compound; space group; system; functional; remark; result
NaBH3; P-1, no. 2; -; PET-OMAD-S (machine-learned potential); -; lowest optical phonon at the zone centre (negative if imaginary) 111.6 cm⁻¹
CdSbO2Cl(110) surface; P21/m, no. 11; thickness t = 9.9 Å; CHGNet 0.3.0 (machine-learned potential); -; surface energy 0.19 J/m²
Ca2Pd4ZnSb3; P-4m2, no. 115; -; SCAN+rVV10; -; density of states within about 0.4 eV of the Fermi level 0.408 states/eV per atom
BaGaSnSb3; P21/m, no. 11; -; HSE06; -; calculated band gap 0.00 eV
Ca2MnI6; R-3; sheet, 2 layers; optB88-vdW; -; net magnetic moment 0.56 μB per atom
KScSeS; C2/m; -; GGA-PBEsol; doubtful; mean electron effective mass 0.63 electron masses
SrRhZnIn; R3m, no. 160; -; r²SCAN; -; "lattice constant a 4.406 Å; lattice constant c 17.38 Å; density 6.323 g/cm³; mean distance to the nearest neighbour 2.799 Å; shortest distance between two atoms 2.548 Å"
Mn8InCo15Si8; F-43m, no. 216; -; mBEEF; -; "density of states within about 0.4 eV of the Fermi level 0.271 states/eV per atom; spin polarisation near the Fermi level 59.63 %; largest spin moment on one atom 3.400 μB"
chalcopyrite CuInTe2; -; Rh incorporated on the Cu sublattice, 1-in-8 replacement; mBEEF; doubtful: it includes the strain energy of another functional's geometry; substitution energy 0.77 eV
Ti2NiZn5(100) surface; I4/mmm, no. 139; thickness t = 9.6 Å; GGA-PBEsol; -; "density of states within about 0.2 eV of the Fermi level 0.627 states/eV per atom; spin polarisation near the Fermi level -4.45 %; largest spin moment on one atom 0.912 μB"
BaCu; R-3m, no. 166; Y incorporated on the Ba sublattice, 1-in-14 replacement; r²SCAN; -; density of states within about 0.4 eV of the Fermi level 0.783 states/eV per atom
BeHgS2(11-20) surface; R3m, no. 160; thickness t = 5.6 Å; HSE06; -; ionization potential 6.51 eV